| Compound | Symmetry | Case | Functional | Remark | Result |
|---|---|---|---|---|---|
| NdZnAsO(100) | #129 | film 4.0 angstroms in thickness | PBEsol | - | net magnetic moment μ 0.77 μ_B/atom |
| Hf2PSe2 | R-3m | sheet, 1 layer | HSE06+D3(BJ) | doubtful: it includes the strain energy of another functional's geometry | formation energy from the elements -1.40 eV/atom |
| monoclinic indium vanadate | #12 | hafnium replacing vanadium (site 1 of 2), 1 in every 4 substituted | r2SCAN+rVV10 | - | total magnetization of the cell 1 Bohr magnetons; largest local spin magnetic moment μ_spin 0.478 Bohr magnetons |
| intermetallic MnFe₂Ni₂(0001) | #166 | film 12.0 angstroms in thickness | LDA | - | workfunction 4.93 eV |
| B20 nickel monosilicide | - | arsenic replacing nickel, 1 in every 16 substituted | r²SCAN | - | electronic density of states near the Fermi level (within about 0.4 eV) 0.301 states/eV per atom |
| Ta₄SiSe₈ | #216 | arsenic replacing silicon, 1 in every 4 substituted | PBEsol | - | energy of substitution 0.14 eV |
| La2AgGa2 | P4/mbm | (100) surface, 7.1 Å film | PBEsol | - | surface energy σ 1.09 J/m2 |
| zirconium titanium oxide (ZrTi₃O₈) | #6 | - | TASK | - | strong-absorption edge at α = 10 × 10⁴ cm⁻¹ 3.912 eV; optical reflectance for 589 nm light 15.59 %; optical constant n at 589 nm 2.305; k (589 nm) 0.000; optical constant n at 193 nm 2.063; k (193 nm) 0.877 |